DFT results

bare Cu(111) as against amorphous Al<sub>2</sub>O<sub>3</sub> with 7.2 × 10¹⁴ OH/cm², initial uptake of trichloro(cyclopentadienyl)hafnium with no inhibitor, precursor pressure of 10 Pa | transition-state theory on optB88-vdW//r²SCAN+rVV10 (no better than guessing on published processes) (remark: r2SCAN+rVV10 missed its lab check on sticking probabilities; first steps on ideal surfaces, not a film's selectivity; one patch of a glass that a learned potential made; the limits are for a further step that takes 1 s or no time; the slab has a lower form; this approach missed its lab check on selectivity; uptake on Al2O3 may be too high) | lower limit of log10 of the uptake rate on Cu(111) over that on Al2O3 (150 °C): -8.9 | lower limit of log10 of the uptake rate on Cu(111) over that on Al2O3 (250 °C): -10.6 | lower limit of log10 of the uptake rate on Cu(111) over that on Al2O3 (350 °C): -11.7 | upper limit of log10 of the uptake rate on Cu(111) over that on Al2O3 (150 °C): 0.0 | upper limit of log10 of the uptake rate on Cu(111) over that on Al2O3 (250 °C): -0.3 | upper limit of log10 of the uptake rate on Cu(111) over that on Al2O3 (350 °C): -0.8